Calculated properties

## Fe3Pt2Ni5 (space group P4/mmm), Al substituting for Ni (site 2 of 3), 20% Al
PBEsol results
N(E) within ~0.4 eV of E$_{F}$: 0.983 states/eV per atom
DOS spin polarization near E$_{F}$: -44.80 %
total spin moment m$_{s}$ of the cell: 10.39 Bohr magnetons
highest spin magnetic moment among all atomic sites: 2.760 Bohr magnetons

## tetragonal CaLa$_{2}$NSb (space group P4/mmm), neutral La-on-Ca antisite defect, periodic cell with 40 atoms
r2SCAN results
N(E) within ~0.4 eV of E$_{F}$: 0.616 states/eV per atom

## hexagonal In$_{4}$Ni$_{2}$Sc$_{3}$ (space group P$\bar{6}$)
PBEsol results
N(E) within ~0.4 eV of E$_{F}$: 0.431 states/eV per atom

## hexagonal BP$_{2}$Ti$_{6}$ (space group P$\bar{6}$2m), neutral Ti vacancy (12-fold site), periodic cell with 27 atoms
r2SCAN results
N(E) within ~0.4 eV of E$_{F}$: 0.615 states/eV per atom

## CoCuSn4 (space group P4/mmm)
r2SCAN results
N(E) within ~0.4 eV of E$_{F}$: 0.420 states/eV per atom

## orthorhombic NiRh$_{4}$Sb$_{3}$Sr$_{2}$ (space group C222), Pt-on-Rh substitution (site 2 of 3), substitution level 1/12
HISS results
N(E) within ~0.4 eV of E$_{F}$: 0.426 states/eV per atom
DOS spin polarization near E$_{F}$: 8.56 %
total spin moment m$_{s}$ of the cell: 6.194 Bohr magnetons
highest spin magnetic moment among all atomic sites: 1.004 Bohr magnetons

## rhombohedral Al$_{4}$C$_{6}$Nb$_{3}$ (space group R$\bar{3}$m)
optB88-vdW results
N(E) within ~0.4 eV of E$_{F}$: 0.255 states/eV per atom

## Mg3Y2Cu (space group R-3m), Ca substituting for Y, 1 in 8
HISS results
N(E) within ~0.4 eV of E$_{F}$: 0.615 states/eV per atom

## orthorhombic LuPd$_{6}$Sc$_{3}$Y$_{2}$ (space group Immm)
vdW-DF2 results
N(E) within ~0.4 eV of E$_{F}$: 0.796 states/eV per atom

## tetragonal MgRhY$_{2}$ (space group P4/mmm), neutral interstitial He, periodic cell with 32 atoms
PBEsol results
N(E) within ~0.4 eV of E$_{F}$: 0.765 states/eV per atom

## tetragonal Ge$_{3}$PdSr (space group I4mm), neutral interstitial Xe, periodic cell with 25 atoms
PBEsol results
N(E) within ~0.4 eV of E$_{F}$: 0.308 states/eV per atom

## trigonal AlFe$_{8}$Nb$_{2}$Ta (space group P3m1)
r2SCAN results
N(E) within ~0.4 eV of E$_{F}$: 0.763 states/eV per atom
DOS spin polarization near E$_{F}$: 19.76 %
highest spin magnetic moment among all atomic sites: 2.498 Bohr magnetons